Calculated properties

Zn2SnGeO6 in R3 / rigid-ion Morse (force field) / volume: 10 Å^3/atom
2H-SnS2 in P-3m1, +1% biaxial strain in the (0001) plane / vdW-DF-cx / calculated electronic band gap: 0.8 eV; vs measured: unstrained SnS2 (CdI2 type, P-3m1): band gap 2.22 eV (single crystal, 300 K, indirect, allowed transitions, optical absorption)